crystal	system	theory	remark	result
Ti(NH)F$_3$(ads) → TiNF$_3$(ads) + H(ads) on TiN(100) with mixed N/Ti termination	-	optB88-vdW//rev-vdW-DF2	the same calculation in rev-vdW-DF2 missed its lab check	E$_a$ from the adsorbed reactant 1.50 eV
α-Co	substitutional magnesium	GGA-PBEsol	-	m$_{loc}$ (solute) -0.1 μ_B; total magnetization change on defect formation -2.8 μ_B
CCHCHCC on Ru(10$\bar{1}$1)	-	rev-vdW-DF2	-	net QTAIM charge on the adsorbate -1.08 e; work function change upon adsorption at one adsorbate per 0.93 nm² -0.50 eV; highest-frequency harmonic mode of the adsorbate 3086 cm^-1
amorphous InGaZnO$_4$	O vacancy (charge +1; the missing O was bonded to 2 In and 1 Zn; nearest metals In at 1.9 Å, In at 2.2 Å, Zn at 2.5 Å, Ga at 3.4 Å and Ga at 3.6 Å)	HSE06 on r2SCAN geometries	not checked against measurements; a learned potential made the glass; this form is never the stable one in HSE06	standard deviation of the complete electron paramagnetic resonance line shape from hyperfine coupling to indium, gallium and hydrogen nuclei 397.2 mT; overall ESR hyperfine broadening from In, Ga and H nuclei (standard deviation σ, single dominant nucleus excluded) 104.8 mT; fractional spin participation ratio in a supercell of approximately 170 atoms 0.034